Computed values

formula, space group, case, method, remark, result
Rh2Si, "Pnma, orthorhombic", Si-rich by 0.2 at.%, RPBE + dilute-defect thermodynamics, the same calculation in r2SCAN missed its lab check on diffusion in compounds, "effective activation energy at 300 °C of diffusion by the Rh vacancy, formation plus migration (along b) 1.32 eV; effective activation energy at 300 °C of diffusion by the Si antisite-vacancy pair, formation plus migration (along b) 1.19 eV; effective activation energy at 300 °C of diffusion by the Rh interstitial, formation plus migration (along b) 4.96 eV; effective activation energy at 300 °C of diffusion by the Si interstitial, formation plus migration (along b) 2.31 eV"
RhSi, "Pnma, orthorhombic", Si-rich by 0.2 at.%, PBEsol + dilute-defect thermodynamics, the same calculation in r2SCAN missed its lab check on diffusion in compounds; a lower path may exist, "effective activation energy at 300 °C of diffusion by the Rh vacancy, formation plus migration (along b) 3.53 eV; effective activation energy at 300 °C of diffusion by the Rh antisite-vacancy pair, formation plus migration (along b) 10.14 eV; effective activation energy at 300 °C of diffusion by the Si antisite-vacancy pair, formation plus migration (along b) 2.93 eV; effective activation energy at 300 °C of diffusion by the divacancy, formation plus migration (along b) 5.03 eV"